Simulation summary

a free-standing (100) film of 6 cation layers cut from monoclinic (P21/c) HfO2, with 1 HCl taken up on each face per 27 Å² cell
functional: r2SCAN on r2SCAN+rVV10 geometries
remark: not checked against measurements; sensitive to the arrangement of H
vacuum-level difference ΔE_vac between the two sides (absolute value): 0.01 eV

unsupported (-111) nanosheet comprising 5 cationic layers of m-ZrO₂ (P21/c), with 1 adsorbed HF per face in a 44 Å² surface unit cell
functional: PBEsol on r2SCAN+rVV10 geometries
remark: not checked against measurements; sensitive to the arrangement of H
vacuum-level difference ΔE_vac between the two sides (absolute value): 0.00 eV